{"compound": "Fe3Ni2", "space_group": "C2/m", "system": "(001) surface, 5.5 Å film", "method": "GGA-PBE", "magnetic moment [μB per atom]": 1.95}